First-principles data

## 4H-SiC, Au-on-C substitution, polytype 4H, site C_h, q = +1, N_def = 1E20 cm^-3, carrier scattering excluded, direction-averaged
HSE06 (partly with r²SCAN force constants) + T-matrix and Boltzmann transport results
remark: the same calculation in r2SCAN missed its lab check on dopants that give free carriers; the defect's scattering is probably a little low; from a small supercell, whose images affect the defect strongly
lattice thermal conductivity κ_L at 300 K including only the force-constant perturbation of the defect: 124 W/m·K